Task: estimate the DFT-LDA result for a (0001)-oriented C2Nb3 surface (R-3c, rhombohedral) (15.0-Å-thick slab).
Answer: N(E) within ~0.2 eV of EF 0.502 states/eV per atom

Task: estimate the r2SCAN+SOC result for the (001) surface of NbPt8 (I4/mmm) (3.9 Å film).
Answer: N(E) within ~0.2 eV of EF 0.819 states/eV per atom

Task: estimate the HSEsol result for BiCY3 (P63/mmc, hexagonal).
Answer: N(E) within ~0.2 eV of EF 0.853 states/eV per atom

Q: What does DFT (PBEsol) give for a (100)-oriented Al2LaNiRh surface (P4/nmm, tetragonal) (4.3-Å-thick slab)?
A: The N(E) within ~0.2 eV of EF is 0.602 states/eV per atom.

Task: estimate the r2SCAN meta-GGA result for Ti4AlGeN2 (P-6m2).
Answer: N(E) within ~0.2 eV of EF 0.436 states/eV per atom

Task: estimate the HSE06 hybrid DFT result for a (100)-oriented Au9Sn surface (C2/m, monoclinic) (4.7-Å-thick slab).
Answer: N(E) within ~0.2 eV of EF 0.234 states/eV per atom

Q: What does r2SCAN meta-GGA give for FeCo2Al3 (P4/mmm)?
A: The N(E) within ~0.2 eV of EF is 0.434 states/eV per atom, the spin polarization near the Fermi level is -59.11 % and the largest atomic spin magnetic moment is 0.715 μ_B.

Q: What does r2SCAN meta-GGA give for a (110)-oriented Au2BaCa surface (Fm-3m, cubic) (8.0-Å-thick slab) (remark: doubtful)?
A: The N(E) within ~0.2 eV of EF is 0.744 states/eV per atom.

Task: estimate the r2SCAN+D3(BJ)-ATM result for a (110)-oriented MoV surface (Fd-3m, cubic) (8.6-Å-thick slab) (remark: doubtful).
Answer: N(E) within ~0.2 eV of EF 0.998 states/eV per atom

Task: estimate the r2SCAN meta-GGA result for a (010)-oriented AgAuS2 surface (C2/m, monoclinic) (3.6-Å-thick slab).
Answer: N(E) within ~0.2 eV of EF 0.672 states/eV per atom

Q: What does r2SCAN+SOC give for a (110)-oriented In5Mg4Zn surface (P4/mmm, tetragonal) (6.7-Å-thick slab) (remark: doubtful)?
A: The N(E) within ~0.2 eV of EF is 0.465 states/eV per atom.

Task: estimate the WC result for Mg2TiZr (P4mm, tetragonal).
Answer: N(E) within ~0.2 eV of EF 0.651 states/eV per atom and average Fermi velocity 3.263 10⁵ m/s

Task: estimate the PBEsol+SOC result for the (010) surface of FeCoSi (Pnma) (3.7 Å film).
Answer: N(E) within ~0.2 eV of EF 1.008 states/eV per atom, largest atomic spin magnetic moment 2.311 μ_B and highest atom-resolved orbital moment mL in absolute value 0.079 μ_B

Task: estimate the r2SCAN+SOC result for a (11-20)-oriented C3NbTaTi2 surface (R3m, rhombohedral) (4.6-Å-thick slab).
Answer: N(E) within ~0.2 eV of EF 0.666 states/eV per atom

Q: What does DFT (PBEsol) give for a (110)-oriented Co3Ga4Mn surface (P4/mmm, tetragonal) (7.9-Å-thick slab)?
A: The N(E) within ~0.2 eV of EF is 0.801 states/eV per atom, the spin polarization near the Fermi level is -5.79 % and the largest atomic spin magnetic moment is 3.109 μ_B.

Q: What does r2SCAN meta-GGA give for the (11-20) surface of BaPt2In (P63/mmc) (11.6 Å film) (remark: doubtful)?
A: The N(E) within ~0.2 eV of EF is 0.496 states/eV per atom.

Q: What does HSE06 hybrid DFT give for a (110)-oriented Au2CuSn3 surface (Cmcm, orthorhombic) (8.3-Å-thick slab)?
A: The N(E) within ~0.2 eV of EF is 0.377 states/eV per atom.

Task: estimate the rev-vdW-DF2 result for a (010)-oriented Mo2NbTa surface (Cmm2, orthorhombic) (9.2-Å-thick slab).
Answer: N(E) within ~0.2 eV of EF 0.869 states/eV per atom

Task: estimate the TASK result for Mo3Ta2 (P4/mmm, tetragonal).
Answer: N(E) within ~0.2 eV of EF 0.505 states/eV per atom

Q: What does r2SCAN meta-GGA give for a (11-20)-oriented slab of HfN (t ≈ 8 Å, outermost Hf atoms replaced with Mo)?
A: The N(E) within ~0.2 eV of EF is 0.453 states/eV per atom.

Task: estimate the HISS result for a (100)-oriented slab of GaMg2PtSr (t ≈ 9 Å, outermost Ga atoms replaced with Al).
Answer: N(E) within ~0.2 eV of EF 0.432 states/eV per atom

Q: What does DFT-LDA give for a (110)-oriented Ba5MgSr4 surface (P4/mmm, tetragonal) (9.2-Å-thick slab) (remark: doubtful)?
A: The N(E) within ~0.2 eV of EF is 1.012 states/eV per atom.

Task: estimate the r2SCAN meta-GGA result for a (110)-oriented CoRh surface (P4mm, tetragonal) (5.5-Å-thick slab).
Answer: N(E) within ~0.2 eV of EF 1.154 states/eV per atom, spin polarization near the Fermi level -41.26 % and largest atomic spin magnetic moment 2.181 μ_B

Task: estimate the HSE06 hybrid DFT result for a (11-20)-oriented Cu2Sb3 surface (R-3c, rhombohedral) (14.0-Å-thick slab) (remark: doubtful).
Answer: N(E) within ~0.2 eV of EF 0.292 states/eV per atom

Task: estimate the vdW-DF2 result for a (010)-oriented Mo2V surface (Cmcm, orthorhombic) (6.5-Å-thick slab) (remark: doubtful: the k-mesh, or the interpolation on it, may be too coarse).
Answer: N(E) within ~0.2 eV of EF 1.319 states/eV per atom

Task: estimate the DFT-LDA result for a (0001)-oriented AlFe2 surface (P-3m1, trigonal) (10.2-Å-thick slab).
Answer: N(E) within ~0.2 eV of EF 0.753 states/eV per atom, spin polarization near the Fermi level -27.35 %, largest atomic spin magnetic moment 2.239 μ_B, magnetocrystalline anisotropy K per atom (K > 0 for an easy axis) -0.078 meV/atom, magnetocrystalline anisotropy energy per unit film area (positive for an easy axis) -1.109 mJ/m² and μ_orb of the most magnetic element 0.049 μ_B

Q: What does HSE06 hybrid DFT give for AlTi2W (P4/mmm, tetragonal)?
A: The N(E) within ~0.2 eV of EF is 0.404 states/eV per atom and the average Fermi velocity is 5.228 10⁵ m/s.

Task: estimate the DFT-LDA result for a (110)-oriented Al3Cu7 surface (C2/m, monoclinic) (7.1-Å-thick slab).
Answer: N(E) within ~0.2 eV of EF 0.274 states/eV per atom

Q: What does HISS give for a (100) film of HfZrMo (about 8 Å thick)?
A: The N(E) within ~0.2 eV of EF is 0.846 states/eV per atom.

Q: What does DFT (PBEsol) give for a (001)-oriented C4Ta2Ti3 surface (C2/m, monoclinic) (19.6-Å-thick slab)?
A: The N(E) within ~0.2 eV of EF is 0.451 states/eV per atom.

Task: estimate the DFT-LDA result for the (11-20) surface of YNi2CuGa4 (R-3m) (10.1 Å film).
Answer: N(E) within ~0.2 eV of EF 0.457 states/eV per atom

Q: What does DFT-LDA give for a (0001)-oriented slab of Co3Fe2 (roughly 8 Å in thickness, corresponding to a {111} face of the cubic parent)?
A: The N(E) within ~0.2 eV of EF is 0.997 states/eV per atom, the spin polarization near the Fermi level is -70.89 % and the largest atomic spin magnetic moment is 2.592 μ_B.